First-principles data

crystal & space group & case & functional & result \\
\hline
CrTaF6 & P4/mmm & - & DFT-PBEsol & N(E) within ~0.4 eV of EF 0.420 states/eV per atom; spin polarization near the Fermi level -8.76 %; maximum local spin moment 3.252 μB \\
tetragonal Mo₅Si₃ & I4/mcm & Al_Si center (next to 8 Mo and 2 Si), 1 in 18 & r2SCAN-L & N(E) within ~0.4 eV of EF 0.645 states/eV per atom \\